Simulation summary

Crystal; Case; Method; Q_Bader(B), q = +1 [e]; Q_Bader(B), q = -2 [e]
2H-molybdenum ditelluride; substitutional boron on the molybdenum site (BMo); r2SCAN+rVV10; -0.04; -0.04